Calculated properties

## zinc-blende GaAs in F-43m, O on As's site next to a vacancy of As
r2SCAN results
remark: the host may rearrange around O_As–v_As(+2); O_As–v_As can rearrange into a lower defect; v_As can rearrange into a lower defect
binding energy (positive if they attract) (O_As(+1) + v_As(+1) → O_As–v_As(+2)): 0.38 eV

## monoclinic IGZO (InGaZnO4) in #10, gallium-tin pair (GaZn–SnGa), an ordered alloy
r2SCAN results
binding energy (positive if they attract) (Ga_Zn(+1) + Sn_Ga(+1) → Ga_Zn–Sn_Ga(+2)): -0.36 eV

## monoclinic ordered Hf0.5Zr0.5O2 in #7, tantalum-vacancy pair (TaHf–VO), an ordered alloy
HSE06 results
binding energy (positive if they attract) (Fermi level at the host's own trapped hole's level): -0.02 eV
binding energy (positive if they attract) (Fermi level at mid-gap): -0.02 eV
binding energy (positive if they attract) (between neutral defects): 0.59 eV

## monoclinic zirconia, magnesium-magnesium pair (MgZr–MgZr)
r2SCAN results
remark: the host may rearrange around Mg_Zr–Mg_Zr(0)
binding energy (positive if they attract) (Mg_Zr(0) + Mg_Zr(0) → Mg_Zr–Mg_Zr(0)): 1.21 eV